Formula  Space group  System  Method  Remark  Result
hexagonal VSi2  P6_222, no. 180  C40 structure, in shear on (11-21) along [-12-1-3], other stresses relaxed  RPBE  not checked against measurements  engineering shear strain at the peak stress 21 %
rutile TiO2  P4_2/mnm, no. 136  titanium-site osmium, charge +3, spin 1/2, about D2h symmetry, nucleus: Ti with 6 O at 1.91 to 2.09 Å, 3.64 Å from the atom with the most spin, mean of 4 alike  HSE06 hybrid DFT  hardly checked against measurements for such a metal  principal ⁴⁷Ti hyperfine value (smallest in size) -2.40 MHz; principal ⁴⁷Ti hyperfine value (middle in size) -2.45 MHz; principal ⁴⁷Ti hyperfine value (largest in size) -3.62 MHz; core-polarization part of the isotropic ⁴⁷Ti hyperfine coupling 0.22 MHz
reaction Mo(CH3C(O)CC(CH3)O)(acac)* → Mo(acac)* + CH3C(O)CC(CH3)O* on Mo(110) precovered with 11.4 O per nm²  -  1.75 nm² cell, acac: acetylacetonate  optB88-vdW//rev-vdW-DF2  the same calculation in rev-vdW-DF2 missed its lab check on clean surfaces' barriers; the layer rearranges into a higher form than its reference, and a lower one may exist; an adsorbed state may be short-lived; the layer has a lower arrangement that the search missed; the barrier may be too low, as DFT didn't follow the whole path  activation barrier from the adsorbed reactant 1.31 eV
amorphous In-Ga-Zn oxide (In:Ga:Zn = 2:1:3)  -  Zn atom (bonded to 4 O at 1.92 to 1.99 Å), defect-free, quenched sample 6  LAK on r2SCAN geometries  such values missed their lab check; a learned potential made the glass  quadrupole coupling C_Q of ⁶⁷Zn 11.9 MHz
amorphous ternary oxide containing indium and zinc in a mole ratio of 2 to 1  -  O atom (bonded to 3 In and 1 Zn at 1.97 to 2.23 Å), defect-free, quenched sample 3  LAK on r2SCAN geometries  such values missed their lab check; a learned potential made the glass; the sign means little, as η is near 1  quadrupole coupling C_Q of ¹⁷O 2.09 MHz
amorphous InGaZnO4 with 6.9 OH/nm²  -  band of the Ga-O stretch of OH bonded to Ga (mixed with the motion of the slab's own bonds; the higher in wavenumber of 2 such; one mode per cell) at the reacting site after the step O-H* + AlMe3 → O-AlMe2* + CH4, 1.2 nm² cell  r2SCAN+rVV10  such values missed their lab check in r2SCAN+rVV10; one small patch, and a learned potential made the glass; the product may have lower forms  harmonic wavenumber 670 cm-1; harmonic wavenumber with D in place of H 678 cm-1
reaction Ti(CH3)2Cp2(g) + SiH3N(CH3)2(g) → TiSi(s) + 16/7 CpH(g) + HN(CH3)2(g) + H2(g) + 4/7 CH4(g)  -  -  rev-vdW-DF2  this method missed its lab check, putting depositions too far uphill  electronic reaction energy 0.77 eV; reaction free energy with each gas at 1 bar (200 °C) -1.11 eV; reaction free energy with each gas at 1 bar (300 °C) -1.49 eV; reaction free energy with each gas at 1 bar (400 °C) -1.86 eV
As vacancy near the interface of pseudomorphic In0.5Ga0.5As on InP(001)  -  3.7 Å into the In0.5Ga0.5As from interface 1, at a site bonded to 2 Ga + 2 In, Fermi level at the VBM of In0.5Ga0.5As, against grey As  r2SCAN meta-GGA  one site in one model; not checked against measurements  formation energy (charge +3) 3.29 eV; formation energy (charge +1) 2.33 eV; formation energy (charge 0) 2.85 eV; formation energy (charge -2) 4.17 eV
excess In atom in non-crystalline LaAlO3  -  charge 0, mean over cells' lowest sites  r2SCAN meta-GGA  not checked against measurements; a learned potential made the glass; charge or spin leaves the guest in some cells  solution energy (against bulk In) 2.48 eV; solution energy (against a free In atom) 0.08 eV
amorphous InGaZnO_x (In/Ga/Zn molar ratio 5/1/3)  -  In atom (bonded to 5 O; 3.61 Å from the defect) at an O vacancy (charge +2; the missing O was bonded to 2 In and 2 Zn; nearest metals In at 2.1 Å, Zn at 2.2 Å, In at 2.6 Å, Zn at 2.8 Å and In at 3.4 Å)  r2SCAN meta-GGA  not checked against measurements; a learned potential made the glass; without the cell's charged background, about 0.2 eV higher per unit of positive charge; with the core hole its sign may differ  initial-state In 1s binding-energy shift (relative to its element's mean in the defect-free film) 0.31 eV; initial-state In 1s binding-energy shift (relative to the same atom without the defect) 0.01 eV
amorphous HfO2 on amorphous SiO2  -  interstitial H (charge -1; 0.4 Å into the amorphous SiO2 from the interface; nearest its centre are H at 0.0 Å, Si at 1.4 Å and O at 2.4 Å) in a stack  PBEsol on HSE06 geometries  atoms' shifts narrowly missed their lab check; one small model of the interface; includes a wider rearrangement of the stack  initial-state Si 2p binding-energy shift caused by the defect (one atom 1.4 Å from the defect's centre) -0.88 eV; initial-state O 1s binding-energy shift caused by the defect (one atom 2.4 Å from the defect's centre) -0.90 eV; initial-state O 1s binding-energy shift caused by the defect (one atom 2.5 Å from the defect's centre, the lower in value of 2 sorts there) -0.56 eV; initial-state O 1s binding-energy shift caused by the defect (one atom 2.5 Å from the defect's centre, the higher in value of 2 sorts there) -0.13 eV; initial-state O 1s binding-energy shift caused by the defect (one atom 2.6 Å from the defect's centre) -0.27 eV; initial-state O 1s binding-energy shift caused by the defect (one atom 2.7 Å from the defect's centre, the lower in value of 2 sorts there) -0.29 eV
HfZrO4  Pc, no. 7  hafnium-site scandium, polar orthorhombic phase, Hf and Zr in alternate (001) planes, charge 0, spin 1/2, about C1 symmetry, nucleus: Hf with 7 O at 2.03 to 2.25 Å, 2.25 Å from the atom with the most spin  PBEsol on HSE06 geometries  a lower, rearranged state exists; the isotropic part lacks core polarization  isotropic ¹⁷⁷Hf hyperfine coupling a -11.7 MHz; axial ¹⁷⁷Hf hyperfine coupling b (A∥ = a + 2b) -0.34 MHz